DFT results

crystal	space group	case	functional	result
ZrTaSi	I4/mmm	-	TM	N(E) within ~0.4 eV of EF 0.506 states/eV per atom
In4NSbPAs	Cm	[010] axis strained uniaxially by +1.5%	r²SCAN	strain-induced change in total energy 1.437 meV per atom; uniaxial stress σ (positive in tension) 1.201 GPa